First-principles data

Crystal; Space group; Theory; Formation energy [eV per atom]
LaHfPd₂; P4/mmm, #123; MACE-MPA-0 (machine-learned potential); -0.70